{"compound": "In₄AuSb₅", "space_group": "R-3m", "system": "same cell size and shape as In₄GaSb₅", "method": "r²SCAN", "mean nearest-neighbour distance [angstrom]": 2.952, "mean distance between the gold site and the 6 closest atoms [angstrom]": 2.823}
{"compound": "In₄AsPSb₂", "space_group": "I-4", "system": "sheared by +2.25% between the [001] and [110] axes", "method": "HSE06", "mean nearest-neighbour distance [angstrom]": 2.645, "minimum first-shell distance around P [angstrom]": 2.571, "maximum first-shell P–neighbour separation r_max [angstrom]": 2.591}
{"compound": "Zn₂InSb₂", "space_group": "I4/mmm", "system": "(110)-plane biaxial strain: +2.4%, cell clamped out of plane", "method": "r²SCAN", "mean nearest-neighbour distance [angstrom]": 2.905, "minimum first-shell distance around Sb [angstrom]": 2.736, "maximum first-shell Sb–neighbour separation r_max [angstrom]": 2.736}
{"compound": "Mn₃Cu₅", "space_group": "P2/m", "system": "same cell size and shape as Mn₃Pd₅", "method": "GGA-PBEsol", "mean nearest-neighbour distance [angstrom]": 2.686, "mean distance between the copper site and the 12 closest atoms [angstrom]": 2.715}
{"compound": "LuCu4", "space_group": "I4/m", "system": "on the lattice of LuAg4", "method": "r²SCAN", "mean nearest-neighbour distance [angstrom]": 2.609, "mean distance between the copper site and the 12 closest atoms [angstrom]": 2.975}
{"compound": "BaZnO₂", "space_group": "P3₁21", "system": "(10-10)-plane biaxial strain: -2.4%, cell clamped out of plane", "method": "HSE06", "mean nearest-neighbour distance [angstrom]": 2.079, "minimum first-shell distance around Zn [angstrom]": 1.906, "maximum first-shell Zn–neighbour separation r_max [angstrom]": 2.010}
{"compound": "Sr2Ca2Sb2Se", "space_group": "I4/mmm", "system": "on the lattice of Ba2Ca2Sb2Se", "method": "HSE06", "mean nearest-neighbour distance [angstrom]": 3.057, "mean first-shell distance ⟨R⟩ for the Sr site [angstrom]": 3.204}
{"compound": "LiKSO₄", "space_group": "I-4", "system": "same cell size and shape as LiAgSO₄", "method": "GGA-PBEsol", "mean nearest-neighbour distance [angstrom]": 1.679, "mean distance between the potassium site and the 4 closest atoms [angstrom]": 2.549}
{"compound": "Hf₂GeSiO₈", "space_group": "P-4m2", "system": "(001)-plane biaxial strain: +1.5%, cell clamped out of plane", "method": "GGA-PBEsol", "mean nearest-neighbour distance [angstrom]": 1.897, "minimum first-shell distance around Si [angstrom]": 1.742, "maximum first-shell Si–neighbour separation r_max [angstrom]": 1.930}
{"compound": "MoCo2Pt", "space_group": "I4/mmm", "system": "on the lattice of MoCo2Ni", "method": "GGA-PBEsol", "mean nearest-neighbour distance [angstrom]": 2.502, "mean distance between the platinum site and the 12 closest atoms [angstrom]": 2.515}
{"compound": "AuCuFe₂O₄", "space_group": "P-6m2", "system": "same cell size and shape as AgCuFe₂O₄", "method": "r²SCAN", "remark": "doubtful: a control may not isolate what it is meant to, or may not be quite as described", "mean nearest-neighbour distance [angstrom]": 1.928, "mean distance between the gold site and the 2 closest atoms [angstrom]": 2.029}
{"compound": "Ag₄Ni₄Bi", "space_group": "I4/mmm", "system": "same cell size and shape as Ag₄Cd₄Bi", "method": "r²SCAN", "mean nearest-neighbour distance [angstrom]": 2.604, "mean distance between the nickel site and the 12 closest atoms [angstrom]": 2.960}
{"compound": "L1₀-ordered AuAg", "method": "GGA-PBEsol", "remark": "doubtful", "mean nearest-neighbour distance [angstrom]": 2.877, "lattice parameter a [angstrom]": 2.889, "c [angstrom]": 4.052}
{"compound": "MgLa₃Ru", "space_group": "Pm-3m", "system": "(001)-plane biaxial strain: +1%, cell clamped out of plane", "method": "r²SCAN", "mean nearest-neighbour distance [angstrom]": 3.009, "minimum first-shell distance around Mg [angstrom]": 3.930, "maximum first-shell Mg–neighbour separation r_max [angstrom]": 3.949}
{"compound": "Hg₅Se₄Te", "space_group": "Immm", "system": "same cell size and shape as Sn₅Se₄Te", "method": "r²SCAN", "mean nearest-neighbour distance [angstrom]": 2.917, "mean distance between the mercury site and the 6 closest atoms [angstrom]": 3.049}
{"compound": "Cd₃Hg₂ZnSe₆", "space_group": "P3m1", "system": "same cell size and shape as Cd₃Hg₂ZnS₆", "method": "GGA-PBEsol", "mean nearest-neighbour distance [angstrom]": 2.480, "mean distance between the selenium site and the 4 closest atoms [angstrom]": 2.502}
{"compound": "Hg₃GeO₄", "space_group": "P1", "system": "(100)-plane biaxial strain: +1.5%, cell clamped out of plane", "method": "r2SCAN+D3(BJ)", "mean nearest-neighbour distance [angstrom]": 1.905, "minimum first-shell distance around Ge [angstrom]": 1.744, "maximum first-shell Ge–neighbour separation r_max [angstrom]": 1.787}
{"compound": "CdHgS2", "space_group": "Pna21", "system": "+1.5% biaxial strain in the (001) plane, other dimensions held", "method": "HSE06", "mean nearest-neighbour distance [angstrom]": 2.577, "minimum first-shell distance around Hg [angstrom]": 2.586, "maximum first-shell Hg–neighbour separation r_max [angstrom]": 2.595}
{"compound": "YPd₂Al₃", "space_group": "P6/mmm", "system": "same cell size and shape as UPd₂Al₃", "method": "GGA-PBEsol", "mean nearest-neighbour distance [angstrom]": 2.674, "mean distance between the yttrium site and the 18 closest atoms [angstrom]": 3.278}
{"compound": "Pt2Ti2MoWS12", "space_group": "C2", "system": "on the lattice of Pt2Sn2MoWS12", "method": "rev-vdW-DF2", "mean nearest-neighbour distance [angstrom]": 2.383, "mean distance between the titanium site and the 6 closest atoms [angstrom]": 2.521}
{"compound": "BaSiO₃", "space_group": "R-3m", "system": "(0001)-plane biaxial strain: +1.5%, cell clamped out of plane", "method": "HSE06", "mean nearest-neighbour distance [angstrom]": 2.017, "minimum first-shell distance around O [angstrom]": 1.789, "maximum first-shell O–neighbour separation r_max [angstrom]": 1.876}
{"compound": "Sn₂Ge₅Se₇", "space_group": "R-3m", "system": "(0001)-plane biaxial strain: +3%, cell clamped out of plane", "method": "r²SCAN", "mean nearest-neighbour distance [angstrom]": 2.913, "minimum first-shell distance around Ge [angstrom]": 2.881, "maximum first-shell Ge–neighbour separation r_max [angstrom]": 2.891}
{"compound": "TiNi₆Ga", "space_group": "P4/mmm", "system": "sheared by +3.6% between the [100] and [001] axes", "method": "r²SCAN", "mean nearest-neighbour distance [angstrom]": 2.455, "minimum first-shell distance around Ti [angstrom]": 2.473, "maximum first-shell Ti–neighbour separation r_max [angstrom]": 2.558}
{"compound": "YCuS₂", "space_group": "C2/m", "system": "same cell size and shape as YCuSe₂", "method": "HSE06", "mean nearest-neighbour distance [angstrom]": 2.533, "mean distance between the sulfur site and the 2 closest atoms [angstrom]": 2.487}